- amorphous Al2O3 surface bearing 7.2 OH groups per nm², reaction O-[C3H9Si]* + AlMe2(OiPr) → O-AlMe(OiPr)* + [C3H9Si]Me (AlMe2(OiPr) = isopropoxodimethylaluminium) at a full inhibitor layer of (dimethylamino)trimethylsilane (bound by SiMe3(NMe2) + H* → SiC3H9* + C2H7N; 2.7 per nm²), cell footprint 1.11 nm²: r2SCAN+rVV10 (remark: one patch of a glass that a learned potential made; the slab has a lower form) reacting Si-C distance at the transition state 2.11 Å, reacting Al-O distance at the transition state 1.75 Å, reacting Si-O distance at the transition state 1.95 Å, reacting Al-C distance at the transition state 2.15 Å
- aqueous conversion of [VO2(C2H4NO2)(H2O)] (distorted trigonal bipyramidal, singlet, ligand bound by 1 amine N and 1 carboxyl O) to [VO2(C2H4NO2)(H2O)2] (octahedral, singlet, ligand bound by 1 amine N and 1 carboxyl O), balanced by liquid water; ligand, in any protonation state: glycinate: r2SCAN-D4/SMD//B3LYP-D4 with no outer waters (remark: not checked against measurements) standard Gibbs energy change at 25 °C 11.6 kJ/mol
- one Ru atom on free-standing monolayer 1H-WSe2 with a vacancy of one W and three of its Se neighbours (cut from the upper face), where it lands from above: r2SCAN+rVV10 (remark: this method missed its lab check) height above the sheet's mid-plane -0.04 Å
- surface reaction CH2CH_ads → CH2C_ads + H_ads on single-crystal Ir(211): r2SCAN+rVV10//rev-vdW-DF2 (remark: not checked against measurements) reaction energy (each species adsorbed separately) -0.26 eV
- Pca2₁ ZrO2 with Lu on 12.5% and Nb on 12.5% of the cation sites, stress-free, one Zr24Lu4Nb4O64 SQS, monodomain, 1 = long axis, 3 = polarization direction with fluorite as the nonpolar reference: PBEsol (remark: not checked against measurements) elastic constant C11 332 GPa, elastic constant C22 357 GPa, elastic constant C33 345 GPa, elastic constant C23 119 GPa, elastic constant C13 99 GPa, elastic constant C12 129 GPa
- surface reaction (CH3)2NNH2(ads) + O(ads) → CH3N(CH2)NH2(ads) + OH(ads) on W(110): harmonic transition-state theory on r2SCAN+rVV10//rev-vdW-DF2 (remark: the same calculation in rev-vdW-DF2 missed its lab check on barriers) log10 of the forward rate constant in s⁻¹ (200 °C, per site at unit coverages) -1.8, log10 of the forward rate constant in s⁻¹ (300 °C, per site at unit coverages) 0.7, log10 of the forward rate constant in s⁻¹ (400 °C, per site at unit coverages) 2.4, log10 of the backward rate constant in s⁻¹ (300 °C, per site at unit coverages) 3.7
- monoclinic diarsenic triselenide (P2_1/c), Ge_Se, 4e Wyckoff site, 2 As neighbours, mean distance 2.43 Å: r2SCAN+rVV10 distance from the Ge atom to its nearest neighbour, As (charge -2) 2.49 Å, displacement of the Ge atom from the lattice site (charge -2) 0.61 Å
- aqueous cleavage of the Hf-O bond of Hf(OH)3-OY(OH)2(H2O) (a cluster model of doped or mixed HfO2) by HF, microsolvated by 3 extra waters, 1 mol/L etchant, metal binds the entering ligand first: LC-ωPBE-D3(BJ)/SMD//B3LYP-D4 (remark: this method missed its lab check; the change with temperature is unreliable; the metal has fewer neighbors than in many solids, so may react far more easily than its film; the metal may hold too few waters; ωB97M-V's barriers on metals are below measured ones; forms with a further bridge, which can be much lower, were left out) log10 of the Eyring rate per bond in s⁻¹ (80 °C, 1 mol/L of etchant) 3.5
- HCO adsorbed on the Mo(110) surface precovered with 2.7 × 10^14 CH2CHCH2/cm², 1.12 nm² of surface per periodic cell: optB88-vdW//rev-vdW-DF2 (remark: the same calculation in rev-vdW-DF2 missed its lab check on clean surfaces) formation energy (against CH4(g), H2O(g) and H2(g)) 0.16 eV, change in adsorption energy from the clean surface (positive if weaker) 0.01 eV
- hexagonal cobalt metal (Co) (P6_3/mmc), O_i diffusion, ferromagnetic, in the fastest direction, nearly isotropic, under 1 bar of O2, as if the solution stayed dilute and no compound formed: RPBE + harmonic transition-state theory (remark: this method missed its lab check on diffusivities) log10 of the permeability in atoms/(m s) (100 °C) 2.4, log10 of the permeability in atoms/(m s) (400 °C) 9.4, log10 of the permeability in atoms/(m s) (800 °C) 12.6
- gas-phase ion-pair formation e⁻ + InMe(OSiMe3) → In(OSiMe3)⁺ + CH3⁻ + e⁻: ωB97M-V//ωB97X-D3(BJ) (remark: not checked against measurements) thermochemical threshold energy at 0 K 9.01 eV
- InGaZnO4 (P2/m), Zn on Ga's site next to Zn on Ga's site, Ga and Zn ordered in rows, charge 0, spin 1, about C2h symmetry, nucleus: Ga with 5 O at 1.86 to 2.20 Å, 3.8 Å from the atom with the most spin, mean of 4 alike: DD-PBE0 on HSE06 geometries quadrupole coupling eQVzz/h of ⁶⁹Ga 13.2 MHz, net spin on the atom (in its Voronoi cell) 0.000 electrons
- the aqueous reaction Si(NH2)3(N(CH3)2) + HF → CH3(NHCH3) + SiF(NH2)3, undissociated molecules at 1 mol/L in pure water, no explicit solvent: LC-ωPBE-D3(BJ)/SMD//B3LYP-D4 (remark: checked against only a few measurements; the continuum hydrates HF too weakly) Gibbs energy of reaction at 25 °C -110.7 kJ/mol
- gas-phase reaction AlCl(NH2)2 → Al(NH2)2 + Cl: r2SCAN-D4//PBE0-D3(BJ) (remark: not checked against measurements) bond dissociation enthalpy at 298 K 502.3 kJ/mol
- the sublimation Al2(C6H11O)2Cl4(s) → Al2(C6H11O)2Cl4(g) (C6H11O has SMILES [O-]C1CCCCC1), molecular crystal, space group P-1, 1 formula unit per primitive cell: r2SCAN-D4//rev-vdW-DF2 (remark: the same calculation in rev-vdW-DF2 missed its lab check on differences between like compounds) static sublimation energy (no vibrations) 125.3 kJ/mol, sublimation enthalpy at 298 K 121.7 kJ/mol, D4 dispersion part of the static sublimation energy 81.3 kJ/mol
- reaction H2* → 2 H* on Al-terminated θ-CuAl2(001) precovered with 9.6 Cl per nm², 1.46 nm² of surface per periodic cell: optB88-vdW//rev-vdW-DF2 (remark: the same calculation in rev-vdW-DF2 missed its lab check on clean surfaces' barriers; the layer has a lower arrangement that the search missed; the saddle has no imaginary mode on a rigid slab; the surface itself rearranges; may include a further rebuilding of the surface; DFT didn't follow the whole path) energy of the transition state relative to the gas-phase reactant 1.05 eV
- hexagonal cadmium(II) selenide (CdSe) (P6_3mc), (0001) lamella of four cubic-stacked layers, both interfaces combined, period 57 Å: TASK on r2SCAN geometries (remark: not checked against measurements) computed band gap narrowing 0.049 eV, valence band edge relative to the perfect crystal's 0.016 eV, conduction band edge relative to the perfect crystal's -0.033 eV
- Li2PdAl (F-43m): r2SCAN (remark: not checked against measurements) share of the projected density of states at the Fermi level (Al p orbitals) 57 %
- AlN(10-10), with one NH2 on each top Al and one H on each top N, etch step *Al + *NH2 + HF(g) → *Al-F + NH3(g) (HF turning NH2 into NH3), 0.93 nm² cell: transition-state theory on r2SCAN+rVV10 (remark: not checked against measurements; a higher saddle may lie on the way; the saddle covers only a later part of the step) log10 of the rate of crossing the barrier in s⁻¹ (from the gas at 1 Torr, per free site, 600 °C) 4.4, log10 of the rate constant of crossing the barrier in s⁻¹ (from the start of the path, 25 °C) 1.9, log10 of the rate constant of crossing the barrier in s⁻¹ (from the start of the path, 250 °C) 6.5, log10 of the rate constant of crossing the barrier in s⁻¹ (from the start of the path, 600 °C) 9.0
- clean Ge(111)-2×2 with adatoms, reaction SiH2Cl2(g) → SiHCl2* + H* (dissociative adsorption; SiHCl2 goes to the Ge rest atom and H to the Ge adatom) at an adatom and the nearest rest atom (bare Ge and bare Ge), 1.66 nm² cell: RPBE//r2SCAN+rVV10 (remark: r2SCAN+rVV10 missed its lab check on barriers) activation barrier (from the adsorbed state) 0.80 eV, transition-state energy (relative to the separated reactants) 1.00 eV, reverse barrier 0.30 eV, overall barrier (largest rise from any state to a later one) 1.00 eV
- amorphous Ga-Zn oxide (Ga:Zn = 1:5), Zn atom (neighbours O at 1.89, 1.90 and 2.00 Å; nearest metal Zn at 2.65 Å; 1.94 Å from the defect) at an O vacancy (charge +1; the missing O was bonded to 4 Zn; nearest metals Zn at 1.8 Å, Zn at 1.9 Å, Zn at 2.0 Å, Zn at 2.4 Å and Zn at 3.1 Å): LAK on r2SCAN geometries (remark: a learned potential made the glass; this form is never the stable one in HSE06) net s spin on the atom (in its PAW sphere) 0.044 electrons, net p spin on the atom (in its PAW sphere) 0.059 electrons, net d spin on the atom (in its PAW sphere) 0.013 electrons
- HCO adsorbate on Rh(211): optB88-vdW//rev-vdW-DF2 (remark: the same calculation in rev-vdW-DF2 missed its lab check) formation energy (against CH4(g), H2O(g) and H2(g)) 1.05 eV
- isolated neutral Li–Ca atom pair, most stable electronic state found within the spin-unrestricted approach: scalar-relativistic r2SCAN net number of unpaired spins (0.7 Å apart) 3, net number of unpaired spins (0.8 Å apart) 1, net number of unpaired spins (0.9 Å apart) 1, net number of unpaired spins (1 Å apart) 1, net number of unpaired spins (1.1 Å apart) 3, net number of unpaired spins (1.2 Å apart) 3
- clean (0001) facet of Ru, bis(ethylcyclopentadienyl)ruthenium adsorbed on a full inhibitor layer of pyridine (bound by pyridine → pyridine*; 2.5 per nm²), cell footprint 1.57 nm²: r2SCAN+rVV10 shortest distance from the molecule's H to an inhibitor's H 2.03 Å, height of the precursor's Ru above the undisturbed layer's top heavy atom 3.8 Å, net Bader charge of the adsorbed molecule 0.00 e
- 3-layer stack of BN in Ab Bc Ab stacking, stacking listed bottom to top, anions in uppercase, symmetric dual-gate doping, electronic temperature 300 K, fixed atomic positions: rev-vdW-DF2 with spin-orbit coupling (remark: not checked against measurements; rough if the carriers fill a light pocket) Fermi level minus the valence band maximum with 3×10¹³ holes per cm² -7 meV, Fermi level minus the valence band maximum with 1×10¹³ holes per cm² 29 meV, Fermi level minus the valence band maximum with 0.3×10¹³ holes per cm² 63 meV
- S substituting for Al at the coincidence interface of Al3Sc(111) with Si-terminated 3C-SiC(111), one solute atom per 1.16 nm², matched at 4:13 surface cells, rotated by 13.9°, SiC strained by 4.1% and 4.1%: r2SCAN (remark: this method missed its lab check; an idealized interface, with no sites tried inside the SiC; the conductor would break within itself first) Rice-Wang change in the work of separation per solute atom (negative if embrittling) (solute on the Al3Sc fracture surface) -0.03 eV, change in the work of separation per area (solute on the Al3Sc fracture surface) 0.00 J/m²
- isolated neutral Be–C atom pair, Be → C (at rest), vs. E_lab, classical scattering on the repulsive part of V(r), lowest state found: scalar-relativistic r2SCAN (remark: not checked against measurements) nuclear stopping cross section (at 175 eV) 77.5 eV Å², nuclear stopping cross section (at 525 eV) 98.7 eV Å², nuclear stopping cross section (at 1750 eV) 111 eV Å², nuclear stopping cross section (at 5251 eV) 93.8 eV Å²
- AlMe3 adsorbed on fluorinated bixbyite In2O3(111), with 10.1 F per nm², associative (non-dissociative) adsorption at 0.56 nm⁻²: rev-vdW-DF2//r2SCAN+rVV10 (remark: not checked against measurements; partly dissociated, with a bond stretched by over 18%; one of several forms of this termination; counts from the monomer, though the vapour can be largely dimers; at best metastable, as a reacted form is lower in r2SCAN+rVV10) adsorption energy (negative if bound) -1.98 eV
- amorphous Ga2O3, O atom (neighbours Ga at 1.77 Å (which has 4 O), Ga at 1.94 Å (3 O), Ga at 1.95 Å (6 O); 3.23 Å from the defect) at an O vacancy (charge 0; the missing O was bonded to 3 Ga; nearest metals Ga at 1.7 Å, Ga at 1.9 Å, Ga at 3.1 Å, Ga at 3.2 Å and Ga at 3.7 Å): r2SCAN with a full core hole (remark: such values missed their lab check; a learned potential made the glass; includes a lasting rearrangement of the glass) shift of the onset of the O K-edge absorption (relative to the same atom without the defect) -0.51 eV, shift of the centroid of the O K-edge absorption (relative to the same atom without the defect) 0.09 eV
- tetragonal dititanium nitride (Ti2N) (P4_2/mnm), Co_Ti: optB86b-vdW on r2SCAN geometries magnetic moment of Co 0.0 μB
- B2H6 adsorbate on OH/NH-terminated β-Si3N4(0001) (6.0 OH nm⁻², 6.0 NH nm⁻²), associative (non-dissociative) adsorption at 0.67 nm⁻²: RPBE-D3//r2SCAN+rVV10 (remark: not checked against measurements; the surface is metastable, as it has a lower form) adsorption energy (negative if bound) -0.28 eV
- amorphous mixed oxide of indium, gallium and zinc in the atomic proportions 3:1:1, O atom (bonded to 3 In and 1 Ga; 2.81 Å from the defect) at an O vacancy (charge 0; the missing O was bonded to 3 In and 1 Ga; nearest metals In at 1.7 Å, Ga at 1.7 Å, In at 2.6 Å, In at 2.8 Å and In at 3.5 Å): r2SCAN (remark: not checked against measurements; a learned potential made the glass; with the core hole its sign may differ) initial-state O 1s binding-energy shift (relative to its element's mean in the defect-free film) 0.04 eV, initial-state O 1s binding-energy shift (relative to the same atom without the defect) 0.09 eV